amorphous Al2O3 with 7.2 OH per nm², surface Al atom (bonded to 5 O, and to O of the adsorbate; 1.9 Å below the adsorbate-free surface's top heavy atom) beside intact adsorbed tBuOH, coverage 0.90 per nm² / HSE06 ΔSCF on r2SCAN+rVV10 geometries (remark: one small patch, and a learned potential made the glass; the surface is metastable, as it has a lower form; its calibration, in a metal, may not carry over) / EB(Al 2p3/2) (adsorbate-free surface E_vac = 0, calibrated to one experimental line) 79.96 eV